Simulation summary

vacant O site in amorphous In–Si oxide (In:Si = 5:1) by HSE06 (relaxed in HSE06) (remark: a learned potential made the glass; not checked against measurements; the RPA puts such levels lower in energy; leaves out sites that trap nothing; some of its traps are shallow in r2SCAN, and may ionise in a larger cell) → standard deviation of the (+2/0) charge transition level over sites 0.53 eV, σ[ε(+2/0)] over sites, any downhill hops included for each charge state 0.46 eV, standard deviation across sites of the ε(+2/0) level, with the +2 and 0 states at the same site 0.54 eV
oxygen vacancy in 3:1:2 amorphous In-Mg-Zn oxide (In:Mg:Zn cation ratio) by HISS (remark: a learned potential made the glass; not checked against measurements; leaves out sites that trap nothing; some of its traps are shallow in r2SCAN, and may ionise in a larger cell) → standard deviation of the (+2/0) charge transition level over sites 0.32 eV, σ[ε(+2/0)] over sites, any downhill hops included for each charge state 0.18 eV, standard deviation across sites of the ε(+2/0) level, with the +2 and 0 states at the same site 0.26 eV
substitutional chlorine impurity (Cl_O) in an amorphous oxide of In and Zn in the atomic ratio 2:1 by HISS (remark: a learned potential made the glass; not checked against measurements; some sites trap no further electrons; some of its traps are shallow in r2SCAN, and may ionise in a larger cell) → standard deviation of the (+1/-1) charge transition level over sites 0.43 eV
interstitial H in amorphous In-Al-Zn oxide (In:Al:Zn = 3:1:2) by DFT (r2SCAN) (remark: a learned potential made the glass; not checked against measurements; the RPA puts such levels lower in energy) → site-to-site spread (1σ) in the (+1/-1) defect level with only the hydride included in charge state -1 0.19 eV
interstitial H in amorphous In2O3 (in cells of 150 atoms) by HSE06 (relaxed in HSE06) (remark: a learned potential made the glass; not checked against measurements; the RPA puts such levels lower in energy) → site-to-site spread (1σ) in the (+1/-1) defect level with only the hydride included in charge state -1 0.19 eV
H_O in a-InLaO (In:La = 5:1) by DFT (r2SCAN) (remark: a learned potential made the glass; not checked against measurements; the RPA puts such levels lower in energy; some of its traps are shallow in r2SCAN, and may ionise in a larger cell) → standard deviation of the (+1/-1) charge transition level over sites 0.34 eV, σ[ε(+1/-1)] over sites, any downhill hops included for each charge state 0.24 eV
substitutional chlorine impurity (Cl_O) in an amorphous oxide of Ga and Zn in the atomic ratio 1:1 by DFT (r2SCAN) (remark: a learned potential made the glass; not checked against measurements; some of its traps are shallow in r2SCAN, and may ionise in a larger cell) → standard deviation of the (+1/-1) charge transition level over sites 0.21 eV